Computed values

clean (100) surface of TiN, surface Ti atom (bonded to 5 N, and to F of the adsorbate; 0.1 Å above the adsorbate-free surface's top heavy atom) beside reacted CF (split into C (on N and Ti) and F (on Ti)), 0.86 nm⁻² coverage by r2SCAN+rVV10 (remark: other products may be lower) => minimum Ti–N bond length 2.12 Å, maximum Ti–N bond length 2.27 Å, surface–adsorbate Ti–F bond length 1.81 Å